Simulation summary

crystal & case & functional & remark & result \\
\hline
O-vacancy defect with NH added, near the a-Al$_{2}$O$_{3}$/a-InGaZnO$_{4}$ heterointerface & z = 6.4 Å into amorphous InGaZnO$_{4}$, with z = 0 at interface 1 & DFT (r2SCAN) & one site in one model; a metastable level in HSE06; the glass itself may hold the carrier; the passivant doesn't stay bonded at the defect; includes a wider rearrangement of the stack; an unsure charge correction; its depth differs with its charge; the same calculation in HSE06 missed its lab check & Fermi level above the amorphous InGaZnO$_{4}$ VBM at which charge states +5 and +4 have equal formation energy 0.23 eV; Fermi level above the amorphous InGaZnO$_{4}$ VBM at which charge states +3 and +2 have equal formation energy 1.43 eV \\
In_Si defect near the interface between amorphous SiO$_{2}$ and the amorphous InGaZnO$_{4}$ beneath it & site in the amorphous SiO$_{2}$ film, 0.2 Å off interface 1, CN = 4 (O) & hybrid DFT (HSE06) & one site in one model; this method missed its lab check & Fermi level above the amorphous InGaZnO$_{4}$ VBM at which charge states 0 and -1 have equal formation energy 1.12 eV; trap level (0/-1) below E$_{C}$ of a-InGaZnO$_{4}$ 1.51 eV; Fermi level above the amorphous SiO$_{2}$ VBM at which charge states 0 and -1 have equal formation energy 1.51 eV; trap level (0/-1) below E$_{C}$ of a-SiO$_{2}$ 5.96 eV \\